Compound, Case, Functional, Remark, Result
C vacancy (V_C) near the interface of SiO2 with the polar basal faces of 4H-SiC, "4H-SiC(000-1) C face against SiO2, interface 2, 3.1 Å into the 4H-SiC, 4 Si nearest neighbours", DFT-HSE06, one site in one model; the carrier is trapped on other atoms nearby; this method missed its lab check, "optical charge-transition level from charge 0 to -1, relative to the 4H-SiC VBM 3.09 eV; E_relax after vertical transition (0 → -1) 0.54 eV; optical charge-transition level from charge -1 to 0, relative to the 4H-SiC VBM 1.94 eV; E_relax after vertical transition (-1 → 0) 0.62 eV; mass-weighted distortion ΔQ (0/-1) 2.0 amu^½ Å"
interstitial H near the interface of Al2O3 on 4H-SiC(0001), "5.2 Å into the 4H-SiC from interface 1, the Si face, (0001), of 4H-SiC against Al2O3, bonded to 1 C + 1 Si at charge +1, bonded to 4 Si at charge -1", DFT-HSE06, one site in one model; a metastable level; this method missed its lab check; includes rebonding, "optical charge-transition level from charge 0 to +1, relative to the 4H-SiC VBM -0.20 eV; E_relax after vertical transition (0 → +1) 2.68 eV; mass-weighted distortion ΔQ (+1/0) 2.4 amu^½ Å"